| Formula | Symmetry | Method | Remark | Aggregate compressional wave velocity V$_P$ [km s⁻¹] | Speed of sound (shear waves, polycrystal) [km s⁻¹] | θ$_D$ from elastic constants [K] | expt. |
|---|---|---|---|---|---|---|---|
| monoclinic ordered Sn$_{0.2}$Si$_{0.4}$Ge$_{0.4}$ | Cm, monoclinic | MACE-MPA-0 (machine-learned potential) | - | 4.918 | 2.608 | 300.6 | - |
| zinc-blende mercury sulfide | - | DFT (LDA) | doubtful | 3.291 | 1.366 | 157.8 | HgS (cinnabar, P3121): longitudinal speed of sound = 2.4 km/s, transverse speed of sound = 1.27 km/s; HgS (phase not stated): Debye temperature = 152 K (calorimetric, extrapolated to 0 K) |
| galena (lead sulfide) | Fm-3m, cubic | DFT-PBEsol | - | 3.642 | 2.041 | 229.2 | longitudinal speed of sound = 3.77 km/s (galena, mean value for mineral), transverse speed of sound = 1900 m/s (300 K, ultrasonic pulse-echo), Debye temperature = 220 K (calorimetric, average over 20-260 K) |
| cubic ordered In$_{0.25}$Ga$_{0.75}$Sb | P-43m, cubic | PET-OMat-S (machine-learned potential) | - | 3.764 | 2.156 | 225.5 | - |
| aluminum antimonide (AlSb) | - | r2SCAN+D3(BJ) | - | 4.890 | 2.772 | 298.3 | longitudinal speed of sound = 4.85 km/s (298 K), transverse speed of sound = 2.84 km/s, Debye temperature = 292 K |
| monoclinic Al$_4$AsP$_2$Sb | Cm, monoclinic | DFT-PBE | - | 6.115 | 3.496 | 402.9 | - |
| Suzuki phase CdCl$_8$Na$_6$ | - | DFT-PBE | - | 3.869 | 2.209 | 251.6 | - |
| α-cesium chloride | Pm-3m, cubic | PBE+D3(BJ) | - | 2.734 | 1.561 | 157.1 | longitudinal speed of sound = 2.839 km/s (CsCl structure, polycrystal, derived from elastic constants and density, VRH average), transverse speed of sound = 1.585 km/s (CsCl structure, polycrystal, derived from elastic constants and density, VRH average), Debye temperature = 166 K |
| monoclinic ordered InBr$_{0.75}$Cl$_{0.25}$ | Cm, monoclinic | DFT-PBE | - | 1.994 | 1.105 | 113.4 | - |
| cubic manganese indium carbide Mn$_3$InC | Pm-3m, cubic | PET-OMat-S (machine-learned potential) | - | 4.856 | 2.701 | 390.9 | - |
| monoclinic Al$_5$As$_2$In$_3$P$_4$Sb$_2$ | Cm, monoclinic | PET-OMAD-S (machine-learned potential) | - | 4.981 | 2.701 | 307.4 | - |
| monoclinic Al$_3$As$_5$In$_3$P | Cm, monoclinic | PET-OMAD-S (machine-learned potential) | - | 4.696 | 2.538 | 288.8 | - |
| FePtNi2 | Pmmm | DFT (LDA) | - | 5.310 | 2.648 | 390.7 | - |
| HgTe | F-43m | r2SCAN+D3(BJ)-ATM | doubtful | 2.745 | 1.261 | 129.3 | longitudinal speed of sound = 2.76 km/s (298 K), Debye temperature = 142 K (zinc blende, from elastic constants) |
| cubic barium zirconium tin oxide Ba$_2$ZrSnO$_6$ | Fm-3m, cubic | DFT (LDA) | - | 6.696 | 3.847 | 527.0 | - |
| zinc-blende germanium carbide | F-43m, cubic | DFT-PBE | - | 8.065 | 5.057 | 718.2 | - |